VASP (PBEsol) run on GaAs–AlAs alloy (32% AlAs) doped with Be to 10^18.85 cm⁻³ and grown at 600 °C at anion share 0.5 finished: log10 of the hole concentration in cm⁻³ = 18.85, thermodynamic supersaturation = -0.455 eV
VASP (PBEsol with hybrid band edges) run on WSe2–WS2 alloy (20% WS2) doped with Nb to 10^20.7 cm⁻³ and grown at 1100 °C at anion share 0.65 finished: log10 of the hole concentration in cm⁻³ = 20.70, acceptor depth = 0.149 eV, thermodynamic supersaturation = -0.0528 eV
VASP (PBEsol with hybrid band edges) run on MoS2, doped with 10^18.35 cm⁻³ As, grown at 1000 °C with anion share 1 finished: log10 of the hole concentration in cm⁻³ = 17.15, acceptor depth = 0.196 eV, thermodynamic supersaturation = 0.922 eV
HSE (25% exact exchange, 33% in cubic BN) defect energies in mass action run on BAs, doped with 10^19.78 cm⁻³ Be, grown at 900 °C with anion share 0.5 and 10^−1 bar of hydrogen, annealed at 700 °C finished: log10 of the hole concentration in cm⁻³ = 19.78, common logarithm of the solubility per cubic centimeter = 19.02, thermodynamic supersaturation = 0.365 eV
HSE (25% exact exchange in Si, 33% in Ge) defect energies with mass action run on Ge, doped with 10^20.3 cm⁻³ Ga, grown at 900 °C with 10^−2 bar of hydrogen, annealed at 675 °C finished: log10 of the hole concentration in cm⁻³ = 20.30, common logarithm of the solubility per cubic centimeter = 20.72
Our DFT code (r²SCAN) run on 4H-SiC:Al ([Al] = 10^20 cm⁻³, growth temperature 1800 °C, anion share 0.8) finished: log10 of the hole concentration in cm⁻³ = 19.40, log10 of the compensating charge density in cm⁻³ = 15.29, thermodynamic supersaturation = -0.234 eV
VASP (PBEsol with hybrid band edges) run on Ga-doped GeSi (43% Si, [Ga] = 10^19.62 cm⁻³) grown at 900 °C finished: log10 of the hole concentration in cm⁻³ = 19.62, acceptor depth = 0.0232 eV, log10 of the compensating charge density in cm⁻³ = 13.03, thermodynamic supersaturation = -0.360 eV
VASP (PBEsol with hybrid band edges) run on diamond (C), doped with 10^19 cm⁻³ B, grown at 1300 °C finished: log10 of the hole concentration in cm⁻³ = 16.64, common logarithm of the solubility per cubic centimeter = 18.87, thermodynamic supersaturation = 0.0679 eV
Our DFT code (r²SCAN) run on SnO with 10^19.6 lithium dopant atoms per cubic centimetre, synthesized at 680 °C with the anion share set to 1 finished: log10 of the hole concentration in cm⁻³ = 19.62, thermodynamic supersaturation = -0.191 eV
HSE (25% exact exchange in Si, 33% in Ge) defect energies with mass action run on Ge with 35% Si, doped with 10^19.83 cm⁻³ Ga, grown at 900 °C finished: log10 of the hole concentration in cm⁻³ = 19.83
VASP (PBEsol with hybrid band edges) run on WSe2, doped with 10^19 cm⁻³ Nb, grown at 1000 °C with anion share 0.7 finished: log10 of the hole concentration in cm⁻³ = 18.17, common logarithm of the solubility per cubic centimeter = 20.78, thermodynamic supersaturation = -0.978 eV
VASP (PBEsol) run on ZnSe with 10^15.87 nitrogen dopant atoms per cubic centimetre, synthesized at 900 °C with the anion share set to 0.45 finished: log10 of the hole concentration in cm⁻³ = 16.14, acceptor depth = 0.0820 eV, log10 of the compensating charge density in cm⁻³ = 12.33, thermodynamic supersaturation = -0.316 eV
VASP (PBEsol with hybrid band edges) run on BP, doped with 10^19.62 cm⁻³ Be, grown at 1100 °C with anion share 0.6 finished: log10 of the hole concentration in cm⁻³ = 19.62, acceptor depth = 0.0792 eV, common logarithm of the solubility per cubic centimeter = 18.78, thermodynamic supersaturation = 0.471 eV
HSE (33% exact exchange) defect energies in mass action run on GaAs with 10^19.12 beryllium dopant atoms per cubic centimetre, synthesized at 1000 °C with the anion share set to 0.38 finished: log10 of the hole concentration in cm⁻³ = 19.12, log10 of the compensating charge density in cm⁻³ = 14.02
VASP (PBEsol with hybrid band edges) run on SnSe with 10^17.5 potassium dopant atoms per cubic centimetre, synthesized at 700 °C with the anion share set to 1 finished: log10 of the hole concentration in cm⁻³ = 19.75, log10 of the compensating charge density in cm⁻³ = 15.94, thermodynamic supersaturation = -0.514 eV
VASP (PBEsol) run on WS2 with 10^20.35 tantalum dopant atoms per cubic centimetre, synthesized at 700 °C with the anion share set to 0.1 finished: log10 of the hole concentration in cm⁻³ = 20.35, acceptor depth = 0.110 eV, thermodynamic supersaturation = -0.233 eV
VASP (PBEsol with hybrid band edges) run on germanium-doped GaAs with a dopant concentration of 10^16.4 cm⁻³, annealed at 350 °C after growth at 550 °C, an anion share of 0.8 and a hydrogen partial pressure of 10^−3.5 bar (remark: an upper limit) finished: log10 of the hole concentration in cm⁻³ = 0.0000
Our DFT code (r²SCAN) run on MoSe2 with 40% MoS2, doped with 10^20.7 cm⁻³ Ta, grown at 1100 °C with anion share 0.3 and 10^−4 bar of hydrogen, annealed at 675 °C (remark: hydrogen from H2 or its compound with the anion, whichever gives it the lower chemical potential) finished: log10 of the hole concentration in cm⁻³ = 20.70, common logarithm of the solubility per cubic centimeter = 20.95, thermodynamic supersaturation = -0.180 eV
VASP (PBEsol with hybrid band edges) run on AlSb, doped with 10^18.5 cm⁻³ Si, grown at 525 °C with anion share 0.2 finished: log10 of the hole concentration in cm⁻³ = 17.99, acceptor depth = 0.0288 eV, common logarithm of the solubility per cubic centimeter = 17.90, thermodynamic supersaturation = 0.119 eV
VASP (PBEsol with hybrid band edges) run on zinc-doped InP with a dopant concentration of 10^20.25 cm⁻³, annealed at 475 °C after growth at 1000 °C, an anion share of 0.33 and a hydrogen partial pressure of 10^−1 bar finished: log10 of the hole concentration in cm⁻³ = 18.79, acceptor depth = 0.0341 eV, log10 of the compensating charge density in cm⁻³ = 19.84, thermodynamic supersaturation = 0.0823 eV
VASP (PBEsol with hybrid band edges) run on AlSb with 10^19.88 cadmium dopant atoms per cubic centimetre, synthesized at 700 °C with the anion share set to 0.9 finished: log10 of the hole concentration in cm⁻³ = 19.59, log10 of the compensating charge density in cm⁻³ = 19.11, thermodynamic supersaturation = 0.138 eV
Our DFT code (r²SCAN) run on GaAs with 10^19.3 zinc dopant atoms per cubic centimetre, synthesized at 1000 °C with the anion share set to 0.5 finished: log10 of the hole concentration in cm⁻³ = 19.30, log10 of the compensating charge density in cm⁻³ = 14, common logarithm of the solubility per cubic centimeter = 20.75, thermodynamic supersaturation = -0.853 eV
VASP (PBEsol with hybrid band edges) run on SnS, doped with 10^18.41 cm⁻³ Na, grown at 500 °C with anion share 1 finished: log10 of the hole concentration in cm⁻³ = 19.31, log10 of the compensating charge density in cm⁻³ = 12.4, thermodynamic supersaturation = -0.469 eV
Our DFT code (r²SCAN) run on beryllium-doped GaSb with a dopant concentration of 10^19.8 cm⁻³, annealed at 400 °C after growth at 700 °C, an anion share of 0.8 and a hydrogen partial pressure of 10^−1 bar finished: log10 of the hole concentration in cm⁻³ = 19.80, acceptor depth = 0.00997 eV, common logarithm of the solubility per cubic centimeter = 20.58, thermodynamic supersaturation = -0.470 eV
Our DFT code (r²SCAN) run on MoSe2 with 10^20.32 niobium dopant atoms per cubic centimetre, synthesized at 1100 °C with the anion share set to 0.85 finished: log10 of the hole concentration in cm⁻³ = 20.32, acceptor depth = 0.0840 eV, common logarithm of the solubility per cubic centimeter = 20.93, thermodynamic supersaturation = -0.387 eV
HSE (33% exact exchange) defect energies in mass action run on GaSb with 20% GaAs, doped with 10^19.18 cm⁻³ Zn, grown at 550 °C with anion share 0.5 and 10^−1 bar of hydrogen, annealed at 450 °C finished: log10 of the hole concentration in cm⁻³ = 19.18, log10 of the compensating charge density in cm⁻³ = 12.4, thermodynamic supersaturation = -0.453 eV
Our DFT code (r²SCAN) run on Zn-doped Si (10^16.95 cm⁻³) grown at 1100 °C finished: log10 of the hole concentration in cm⁻³ = 16.93, thermodynamic supersaturation = 0.0102 eV
HSE (33% exact exchange) defect energies in mass action run on GaSb–AlSb alloy (12% AlSb) doped with Zn to 10^18.85 cm⁻³ and grown at 550 °C at anion share 0 finished: log10 of the hole concentration in cm⁻³ = 18.85, log10 of the compensating charge density in cm⁻³ = 12.68, common logarithm of the solubility per cubic centimeter = 19.73, thermodynamic supersaturation = -0.318 eV
VASP (PBEsol with hybrid band edges) run on B-doped Si (10^20.16 cm⁻³) grown at 1200 °C finished: log10 of the hole concentration in cm⁻³ = 20.16, log10 of the compensating charge density in cm⁻³ = 14.23, common logarithm of the solubility per cubic centimeter = 19.95, thermodynamic supersaturation = 0.123 eV
HSE (25% exact exchange in Si, 33% in Ge) defect energies in mass action run on SiGe alloy (Ge content: 27%, Al concentration: 10^20.2/cm³, growth: 600 °C in 10^−1 bar hydrogen, post-growth anneal: 300 °C) finished: log10 of the hole concentration in cm⁻³ = 20.20, thermodynamic supersaturation = 0.530 eV
Our DFT code (r²SCAN) run on SiGe alloy (Ge content: 25%, Al concentration: 10^20/cm³, growth: 900 °C in 10^−1 bar hydrogen, post-growth anneal: 300 °C) finished: log10 of the hole concentration in cm⁻³ = 20.00, acceptor depth = 0.0268 eV, thermodynamic supersaturation = 0.0418 eV
VASP (PBEsol with hybrid band edges) run on CdTe with 10^18 lithium dopant atoms per cubic centimetre, synthesized at 600 °C with the anion share set to 0.2 finished: log10 of the hole concentration in cm⁻³ = 14.57, log10 of the compensating charge density in cm⁻³ = 17.69, common logarithm of the solubility per cubic centimeter = 20.64, thermodynamic supersaturation = -0.387 eV